Calculated properties

With derived from r2SCAN and from diffusion Monte Carlo on cohesion (with LDA's fixed nodes), we obtain for aluminum orthoborate (space group No. 15) an E_coh/V (DMC) of 0.877 eV/Å³.
With derived from r2SCAN and from diffusion Monte Carlo on cohesion (with LDA's fixed nodes), we obtain for Mg₂Si₅N₈ (space group No. 9) an E_coh/V (DMC) of 0.501 eV/Å³.
Calculations on spinel silicon nitride with derived from r2SCAN and from diffusion Monte Carlo on cohesion (with LDA's fixed nodes) yield an E_coh/V (DMC) of 0.715 eV/Å³.
Calculations on Be₄SiN₄ (space group No. 8) with derived from r2SCAN and from diffusion Monte Carlo on cohesion (with LDA's fixed nodes) yield an E_coh/V (DMC) of 0.727 eV/Å³.